According to mBEEF, orthorhombic Al2 Ru1 (Fddd, No. 70) (+1.5% uniaxial strain along [010], other dimensions held) has an E$_{strain}$ of 2.918 meV atom⁻¹ and a uniaxial stress (tension positive) of 4.926 GPa.

At the MACE-MPA-0 (machine-learned potential) level, orthorhombic Al1 As1 In1 Sb1 (Pmm2, No. 25) (+2.4% uniaxial strain along [010]) shows an E$_{strain}$ of 3.135 meV atom⁻¹ and a uniaxial stress (tension positive) of 1.433 GPa.